Computed values

1. amorphous SiO₂ after drying, with 1.4 free OH/nm² and exposed, strained Si centers, surface O atom (bonded to Si, and to Zr of the adsorbate; 0.6 Å below the adsorbate-free surface's top heavy atom) beside reacted ZrCp(NMe2)3 (split into C9H17N2Zr (on O) and C2H6N (on Si)), adsorption density 0.69 nm⁻²: r²SCAN on r²SCAN+rVV10 geometries (remark: one small patch, and a learned potential made the glass; the surface is metastable, as it has a lower form; other products may be lower) Bader atomic charge q(O) in the electronic ground state -1.49 e, Bader charge on core-ionised O, counting the hole's positive charge -0.85 e